Computed values

Cu3Ni (111) surface [#221], d_slab = 4.1 Å / AM05 (remark: doubtful) / density of states N(E) averaged over approximately EF ± 0.2 eV: 0.625 states/eV per atom
ordered Mg0.5Cd0.5Te (11-20) surface [#160], d_slab = 13.9 Å / PBE0@PBE / calculated E_gap: 3.03 eV
HgGeCl6, 2D sheet / PET-OMat-S (machine-learned potential) / ΔEf: -0.87 eV/atom
Sc2InGaO6 [#146] / DFT-PBEsol / a-axis lattice constant: 5.272 Å / length of lattice vector c: 14.18 Å
ordered GaTe0.5Se0.5 [#186] / r2SCAN+D3(BJ) / harmonic average of the effective mass of holes over crystal directions: 0.279 m₀
ordered Zr0.5Ti0.5N (11-20) surface [#166], d_slab = 6.3 Å / optB88-vdW (remark: doubtful: it includes the strain energy of another functional's geometry) / surface energy γ: 2.99 J/m^2
InGaAlN3 [#156] / WC / calculated max. energy gap near EF: 0.682 eV / calculated electronic gap between occupied and empty levels: 0.682 eV
AuNiSn, film, in (001) orientation,, approximately 12 Å thick, with Pb on the outermost Sn sites / AM05 (remark: doubtful) / density of states N(E) averaged over approximately EF ± 0.2 eV: 0.651 states/eV per atom